Computed values

rhombohedral Y2Ni2Se (space group R-3m, #166), (01-15) slab / DFT-r2SCAN / surface energy per unit area: 1.0 J m⁻²
Mn2Ga3 (space group P4/m), (121) surface / DFT-r2SCAN / surface energy per unit area: 0.9 J m⁻²
Bi3Se4Br (space group C2/m), (401) surface / r2SCAN+rVV10 / surface energy per unit area: 0.3 J m⁻²
cubic Y2Ru2O7 (space group Fd-3m, #227), (110) slab / DFT-r2SCAN / surface energy per unit area: 1.5 J m⁻²
Co2Si-type Sr2Ge, (001) slab / DFT-r2SCAN / surface energy per unit area: 0.6 J m⁻²
MgIrIn5 (space group P4/mmm), (112) surface / DFT-r2SCAN / surface energy per unit area: 0.5 J m⁻²
triclinic PbCuAsO4 (space group P-1, #2), (011) slab / r2SCAN+U / surface energy per unit area: 0.3 J m⁻²
Ni3RhSi4 (space group Pmn21), (101) surface, no spin / DFT-r2SCAN / surface energy per unit area: 2.0 J m⁻²
LiSn2Te3 (space group P-3m1), (10-12) surface / r2SCAN+rVV10 / surface energy per unit area: 0.3 J m⁻²
CaTi2O5 (space group Cmcm), (021) surface / DFT-r2SCAN / surface energy per unit area: 0.9 J m⁻²
hexagonal Ba3Rh(CN)3 (space group P6_3/m, #176), (12-30) slab / DFT-r2SCAN / surface energy per unit area: 0.5 J m⁻²
orthorhombic BaSi6N8 (space group Imm2, #44), (110) slab / r2SCAN+rVV10 (remark: may be polar) / surface energy per unit area: 2.7 J m⁻²
Er2O2Te (space group I4/mmm), (001) surface / DFT-r2SCAN / surface energy per unit area: 0.7 J m⁻²
tetragonal Mg3MnTe4 (space group P-4m2, #115), (001) slab / DFT-r2SCAN / surface energy per unit area: 0.5 J m⁻²
Cu2InBSe4 (space group I-4), (101) surface / DFT-r2SCAN / surface energy per unit area: 0.3 J m⁻²
orthorhombic Hf2CuGe4 (space group Cmcm, #63), (111) slab / DFT (LDA) / surface energy per unit area: 1.8 J m⁻²
orthorhombic DyMnFe (space group Imma, #74), (101) slab / DFT-r2SCAN / surface energy per unit area: 1.5 J m⁻²
hexagonal Dy2Mn12P7 (space group P-6, #174), (10-10) slab / DFT-r2SCAN / surface energy per unit area: 1.6 J m⁻²
orthorhombic TaNb12Al3 (space group Pmmm, #47), (001) slab / DFT-r2SCAN / surface energy per unit area: 2.4 J m⁻²
orthorhombic ordered CuTe0.25S0.75 (space group Pmn2_1, #31), (011) slab / DFT-r2SCAN / surface energy per unit area: 0.4 J m⁻²
trigonal Mg6Sn2Ge (space group P-3m1, #164), (01-11) slab / DFT-r2SCAN / surface energy per unit area: 0.5 J m⁻²
Hf4CN (space group I41md), (110) surface / DFT-r2SCAN / surface energy per unit area: 2.6 J m⁻²
tetragonal Ba5OS4 (space group I4, #79), (001) slab / r2SCAN+rVV10 / surface energy per unit area: 0.5 J m⁻²
hexagonal Sc4SnN3 (space group P6_3/mmc, #194), (10-12) slab / DFT-r2SCAN / surface energy per unit area: 1.6 J m⁻²